Calculated properties

compound  space group  case  functional  result
AlB₂N₃  Cm  ε_[001] = -1%, uniaxial  DFT-PBE  first-shell B bond distance (max.) 1.490 Å; ⟨ε⊥⟩ 0.343 %
V3B4  Immm  +1% biaxial strain in the (010) plane  DFT-r2SCAN  first-shell B bond distance (max.) 1.771 Å; strain along the (010) plane normal -0.546 %